{"formula": "RuCp2 adsorbed on bare amorphous InGaZnO4", "case": "coverage 0.86 per nm², intact", "xc": "ωB97M-V//r2SCAN+rVV10", "remark": "not checked against measurements; one small patch, and a learned potential made the glass; a bond of the surface opens", "adsorption energy (negative if bound) [eV]": -1.78}
{"formula": "H interstitial in amorphous Ga-Zn-O (Ga:Zn = 5:1)", "case": "mean over samples", "xc": "HISS", "remark": "a learned potential made the glass; the activation energy is too high, to judge by measurements", "activation energy for long-range migration out of the deepest trap site, charge +1 [eV]": 1.54}
{"formula": "ruthenium metal", "sg": "P63/mmc", "case": "solute Si on the (0001) surface, unreconstructed, with the B step (close-packed, with a triangular microfacet), on the vicinal (01-19) surface with terraces 10.5 Å wide on average, between A and B steps in turn, one Si per 8.1 Å of step, relative to Si in place of a top-layer Ru atom in the terrace's middle", "xc": "r2SCAN+rVV10 on rescaled PBEsol geometries", "remark": "not checked against measurements", "site energy E_site of an impurity substituting for a host Ru atom in the step-edge row [eV]": -0.35, "site energy for substitution of a top-layer Ru atom at the foot of the step [eV]": 0.71, "relative energy of the step-bound adatom configuration (additional Ru atom taken at the bulk energy per atom) [eV]": 0.06, "relative energy of the adatom-on-terrace configuration (additional Ru atom taken at the bulk energy per atom) [eV]": 0.80}
{"formula": "isolated slab with 6 metal-atom layers built from bulk ferroelectric Pca21 ZrO2 in the (010) orientation", "case": "polar axis c, with 2 NH3 taken up on each face per 27 Å² cell", "xc": "r2SCAN+rVV10", "remark": "not checked against measurements", "cation interlayer distance d_1,2, counted from the surface and averaged over the two sides of the slab [angstrom]": 2.338, "cation interlayer distance d_2,3, counted from the surface and averaged over the two sides of the slab [angstrom]": 2.710, "cation interlayer distance d_3,4, counted from the surface and averaged over the two sides of the slab [angstrom]": 2.354}
{"formula": "Si0.5Ge0.5(100)-(2×1), with one H on each dimer atom, after adsorbing 1.6 HF per nm²", "case": "reaction HF(g) → HF(surface, split or whole), 1.23 nm² cell", "xc": "r2SCAN+rVV10", "remark": "this method missed its lab check on metals; a rebuilt layer, which a real surface needn't reach; one random arrangement of the alloy", "average reaction energy from zero to this coverage [eV]": -1.35, "mean reaction energy between 0.8 nm⁻² and this coverage [eV]": -1.49}
{"formula": "InLa2Ge2", "sg": "P4/mbm", "case": "r2SCAN structure", "xc": "HSE06 + Boltzmann transport with a constant mean free path", "remark": "the same calculation in r2SCAN missed its lab check; the mean Hall coefficient's sign depends on the scattering that is assumed; so anisotropic that a polycrystal's value can lie far from the mean", "ordinary low-field Hall coefficient R_H for B ∥ a at 295 K (negative for electrons) [×10⁻¹⁰ m³/C]": -0.892, "ordinary Hall resistivity per unit field ρ_H/B at 295 K for weak B along c (negative for electron-like conduction) [×10⁻¹⁰ m³/C]": 5.37, "directional mean of the ordinary Hall coefficient for ω_cτ ≪ 1 at 295 K (R_H < 0 for electrons) [×10⁻¹⁰ m³/C]": 1.20}
{"formula": "Hacac adsorbed on Sc/Si-terminated ScSi(010) (axes c < a < b)", "case": "Hacac: acetylacetone (enol)", "xc": "rev-vdW-DF2", "remark": "the program warned about an electronic state", "closest C(ads)–Sc(surf) contact [angstrom]": 2.45, "closest H(ads)–Sc(surf) contact [angstrom]": 2.28, "closest O(ads)–Sc(surf) contact [angstrom]": 2.06, "length of the longest C-C bond within the adsorbed species [angstrom]": 1.52, "longest C-O bond length in the adsorbate [angstrom]": 1.49}
{"formula": "gas-phase dissociative electron attachment e⁻ + AlCl(NEt2) → Al(NEt2) + Cl⁻", "xc": "B2GP-PLYP-D3(BJ)//ωB97X-D3(BJ)", "remark": "not checked against measurements", "thermochemical threshold at 0 K [eV]": -0.15}